According to r2SCAN meta-GGA, Zr at the Rh(111)/α-Al<sub>2</sub>O<sub>3</sub>(0001) coincidence interface with Al-terminated α-Al<sub>2</sub>O<sub>3</sub> (one solute atom per 0.75 nm², matched at 3:1 surface cells, rotated by 30°, Al2O3 strained by -2.2% and -2.2%) (remark: not checked against measurements; an idealized interface, with no sites tried inside the Al2O3; the cell's two interfaces act on each other across the thin layer; a lower structure may exist; a lower, rearranged form isn't counted; the host has moments that may be an artifact) has a free-surface segregation energy from a substitutional site in bulk Rh (negative if bound) (solute on the Rh fracture surface) of -0.40 eV.
At the r2SCAN meta-GGA level, Al segregated to the coincidence interface between Rh(111) and Ti(0001) (one solute atom per 1.00 nm², matched at 16:13 surface cells, rotated by 13.9°, Ti strained by 1.6% and 1.6%) (remark: not checked against measurements; an idealized interface, with no sites tried inside the Ti; the conductor would break within itself first) shows a free-surface segregation energy from a substitutional site in bulk Rh (negative if bound) (solute on the Rh fracture surface) of -0.30 eV.